First-principles data

When ZrAu2AsP (space group Pmmn) is calculated with r²SCAN+rVV10, the magnetization M is 0.00 μB per atom.